{"compound": "LaTiSbO6", "space_group": "P6322", "method": "r2SCAN+U", "mass per unit volume [g cm⁻³]": 5.46, "E_compound − E_competing phases [meV/atom]": 7}
{"compound": "Re7Ir", "space_group": "P-3m1", "method": "r²SCAN", "bulk modulus B [GPa]": 392}
{"compound": "rhombohedral InGeSe", "space_group": "#166", "method": "strained cells' levels (r2SCAN, without spin-orbit coupling)", "conduction-band deformation potential [eV]": 4.7}
{"compound": "tetragonal ordered MgSe0.5S0.5", "space_group": "#115", "system": "temperature: 450", "method": "Boltzmann equation in r2SCAN", "κl,avg (450 K, phonon BTE, r2SCAN) [W/m·K]": 12.98, "worst-direction phonon thermal conductivity kph at 450 K (Boltzmann transport, r2SCAN) [W/m·K]": 11.08, "κph anisotropy ratio (max/min, 450 K, r2SCAN-BTE)": 1.26, "average phonon broadening relative to mode frequency at 450 K from the BTE with the r2SCAN functional [%]": 1.25, "off-diagonal fraction κOD/κL at 450 K (BTE, r2SCAN) [%]": 0.78}